Task: estimate the PBEsol result for the (100) 180° domain wall in orthorhombic Pca21 Hf0.5Zr0.5O2 (with the tetragonal pattern reversed and the polar layers shifted by half a cell, cations ordered in planes that alternate along c) (remark: not checked against measurements).
Answer: domain-wall energy 757.7 mJ/m², barrier for the whole wall to move one step, with oxygen staying in its cation tetrahedron 274.6 mJ/m² and polarization jump across the domain wall, O kept within its cation tetrahedron 108.8 μC cm⁻²

Task: estimate the LDA on r2SCAN+rVV10 geometries result for the (100) 180° domain wall in orthorhombic Pca21 HfO2 (with the tetragonal pattern reversed and the polar layers in register, at -3% biaxial strain across the polar axis) (remark: not checked against measurements).
Answer: domain-wall energy 115.9 mJ/m² and barrier per unit wall area for the whole wall to advance one step, oxygen through the cation plane 74.7 mJ/m²

Task: estimate the LDA on r2SCAN+rVV10 geometries result for the 180° domain wall on (010) in polar orthorhombic (Pca21) ZrO2 (with the tetragonal pattern reversed and the polar layers in register, which is locally Pbca, strained across the polar axis by 0% along a and -3% along b) (remark: not checked against measurements).
Answer: domain-wall energy -64 mJ/m² and barrier per unit wall area for the whole wall to advance one step, oxygen through the cation plane 149.0 mJ/m²